{"formula": "americium(III) oxybromide", "case": "yttrium substitutional on americium (YAm) in a sheet, 12.5% Y", "xc": "PBEsol", "remark": "doubtful", "work function Φ [eV]": 5.3}
{"formula": "tetragonal Pt4V", "sg": "I4/m", "case": "(100) slab, 9.2 Å film", "xc": "r2SCAN", "work function Φ [eV]": 5.1}
{"formula": "AgCu9", "sg": "Cmmm", "case": "(100) surface, 5.5 Å film", "xc": "r²SCAN+SOC", "remark": "doubtful: the k-mesh, or the interpolation on it, may be too coarse", "work function Φ [eV]": 4.5}
{"formula": "tetragonal Al5Ni3Pt2", "sg": "P4/mmm", "case": "(110) slab, 8.3 Å film", "xc": "HSE06", "work function Φ [eV]": 4.9}
{"formula": "tetragonal Zn2AuMg3", "sg": "P4/mmm", "case": "(110) slab, 9.3 Å film", "xc": "HSE06", "remark": "doubtful: the cells may differ in a second way, such as a distortion that only some of them made, so their differences needn't come from the stated change", "work function Φ [eV]": 4.0}
{"formula": "monoclinic TaHf3Se4Te4", "sg": "Cm", "case": "2D slab, 2 layers", "xc": "MS1", "work function Φ [eV]": 4.8}
{"formula": "tetragonal Pd2LaMg2", "sg": "I4/mmm", "case": "(100) slab, 8.2 Å film", "xc": "r2SCAN", "work function Φ [eV]": 3.5}
{"formula": "orthorhombic Rh2Ta", "sg": "Cmcm", "case": "(001) slab, 5.8 Å film", "xc": "HSE06", "work function Φ [eV]": 4.7}
{"formula": "CrW", "case": "(001)-cut slab, about 12 Å thick, with Mo for the outermost W", "xc": "HISS", "work function Φ [eV]": 3.8}
{"formula": "ScHfTe4", "sg": "P2/m", "case": "sheet, 2 layers", "xc": "r²SCAN+D3(BJ)", "work function Φ [eV]": 5.6}
{"formula": "V2Mo2C3", "sg": "C2/m", "case": "(001) surface, 15.2 Å film", "xc": "PBEsol", "work function Φ [eV]": 3.7}
{"formula": "Al2AuPtLa", "case": "(100)-cut slab, about 9 Å thick (on the ordered crystal's own axes)", "xc": "MGGAC", "work function Φ [eV]": 3.9}